Computed values

compound, symmetry, system, method, remark, result, expt.
rhombohedral Ga5P2As2Sb, R3m, -, MACE-MPA-0 (machine-learned potential), -, elastic constant C44 30.73 GPa; Poisson's ratio (Hill average) 0.279; Vickers hardness (empirical estimate) 4.995 GPa; longitudinal speed of sound in a polycrystal 4.743 km/s; transverse speed of sound in a polycrystal 2.627 km/s; elastic Debye temperature 303.6 K, -
2H epsilon-gallium monoselenide, -, "two-dimensional crystal, 2 layers", LDA, -, electron affinity 4.34 eV, GaSe (phase not stated): electron affinity = 3.35 eV
monoclinic Bi4O4IBr3, Pm, -, SevenNet-0 (machine-learned potential), -, formation energy -1.08 eV/atom, -
B19 TiAu, Pmma, "(110) surface, 6.1 Å film", PBEsol, -, surface energy 1.84 J/m2, -
trigonal InGa3Se3S, P3m1, "tin incorporated on the indium sublattice (SnIn), 1 in 4", LDA, doubtful: it includes the strain energy of another functional's geometry, substitution energy 1.14 eV, -
NbW2S5Se, Cm, -, MS2, -, calculated band gap 0.00 eV, -
orthorhombic TiV3O8, Cmmm, -, WC, -, density of states within about 0.4 eV of the Fermi level 0.450 states/eV per atom; spin polarisation near the Fermi level 89.44 %; largest spin moment on one atom 0.980 μB, -
CoCu3, P4/mmm, -, PBEsol, -, volume 11.2 Å³/atom, -
orthorhombic W2MoSi6, C222, "(001) facet, 6.6 Å film", PBE, -, work function 4.34 eV, -
3R-moly disulfide, -, "two-dimensional crystal, 2 layers", LDA, doubtful, electron effective mass 0.74 m_e, -
C54-titanium disilicide, -, under +2.4% of biaxial strain in the (001) plane, AM05, -, density of states within about 0.4 eV of the Fermi level 0.366 states/eV per atom, -
hexagonal SrPtAs, P6_3/mmc, "(11-20) facet, 4.3 Å film", PBE, -, surface energy 0.71 J/m2, -
trigonal Zn3SSe2, P3m1, -, HSE06@PBE, -, calculated band gap 2.27 eV, -
InGa5Se4S2, Cm, "sheet, 2 layers", r2SCAN+D3(BJ), doubtful, electron affinity 3.86 eV, -
Y4In3Cu, Im-3m, -, WC, -, density of states within about 0.4 eV of the Fermi level 0.738 states/eV per atom, -
WGeSi, Cmcm, "(010) surface, 12.1 Å film", PBE, -, mean distance to the nearest neighbour 2.605 Å; distance between the film's outermost nuclei 11.28 Å; shortest distance between two atoms 2.483 Å, -
tetragonal Sr2ZrTiO6, I4/m, "barium incorporated on the strontium sublattice (BaSr), 1 in 6", PBEsol, doubtful: two programs disagree under PBEsol, substitution energy 0.25 eV, -
wurtzite CdS, P63mc, "(11-20) surface, 8.4 Å film", PBE, -, surface energy 0.31 J/m2, -
ilmenite NaSbO3, R-3, "(11-20) surface, 8.0 Å film", optB88-vdW, -, ionization potential 7.16 eV, -
Si4SnGe3, P21/m, -, PET-MAD-S 1.6 (machine-learned potential), -, energy of mixing from SiSn and SiGe in the R-3m structure 18.42 meV/atom, -
orthorhombic Al2InN3, Cmc2_1, -, HSE06, -, calculated widest gap near the Fermi level 3.343 eV; calculated gap between filled and empty levels 3.343 eV, -
orthorhombic GeSiO4, Pmmm, -, PBEsol, -, hole mass (harmonic mean over directions) 1.327 m_e, -
tetragonal TiNbCN, P4/mmm, "(110) facet, 6.5 Å film", PBE, -, work function 3.13 eV, -
monoclinic TiNbCu2, P2/m, "(100) facet, 9.6 Å film", PW91, -, density of states within about 0.2 eV of the Fermi level 1.105 states/eV per atom, -
cubic In4As3Sb, P-43m, -, PBEsol, -, volume 29.8 Å³/atom, -
TaNbW2Si8, Cmm2, "(010) surface, 4.0 Å film", PBE, -, density of states within about 0.2 eV of the Fermi level 0.873 states/eV per atom, -
monoclinic CoPtGeSi, Pm, -, PBE, -, lattice constant a 5.368 Å; lattice constant b 3.530 Å; lattice constant c 6.060 Å; β of the conventional cell 90.64 °, -
monoclinic ZrSnTe4, P2/m, "two-dimensional crystal, 1 layer", optB88-vdW, doubtful: it includes the strain energy of another functional's geometry, formation energy -0.34 eV/atom, -
Al3GaTeSeS2, -, two-dimensional crystal, PBEsol, doubtful, electron affinity 3.91 eV, -
β-elemental tin, -, "(110) facet, 12.6 Å film", PBE, -, work function 4.32 eV, "Sn (β (white tin), I41/amd): work function = 4.3 eV (photoelectric)"
monoclinic NaSi2N3, Cm, "neutral missing sodium atom (VNa), 36-atom cell, from the pure elements", PET-OMat-S (machine-learned potential), -, formation energy 2.06 eV, -
hexagonal KBa3Ru2O9, P6_3/mmc, "neutral missing oxygen atom (VO) (6-fold site), 30-atom cell, from the pure elements", PBE, -, formation energy 2.49 eV, -